DFT results

Q: What does PBE give for Ti3CoPd2Ge3 (Amm2) (-2% uniaxial strain along [001])?
A: The d_max from Ti to its first coordination shell is 3.091 Å and the average lateral strain is 0.725 %.

Task: estimate the PBEsol result for CaTiCl5 (C2/c) (+0.75% uniaxial strain along [001]).
Answer: d_max from Ti to its first coordination shell 2.426 Å and average lateral strain -0.197 %